Simulation summary

When the Ni₂GeSi (0 1 0) surface (Pmc2₁) (11.3 Å thick film) is calculated with DFT (PBEsol), the work function is 4.4 eV.
When Ca₃MgF₈ (Pm-3m) is calculated with DFT (PBE), the volume per atom is 13 Å³ per atom.
Experimentally, K2PtCl6 (Fm-3m) has a formation enthalpy of -1259 kJ/mol, or -1.45 eV/atom (298 K). When antifluorite potassium hexachloroplatinate is calculated with SCAN (remark: doubtful: it includes the strain energy of another functional's geometry), the formation enthalpy is -1.5 eV per atom.
When a neutral Cd vacancy (V_Cd) in CdZn₂Te₃ (P3m1) (supercell size: 24 atoms) is calculated with DFT (r2SCAN), the mean radial shift ⟨Δr⟩ of the defect's first neighbours (negative if inward) is -0.242 Å and the maximum host-atom displacement is 0.274 Å.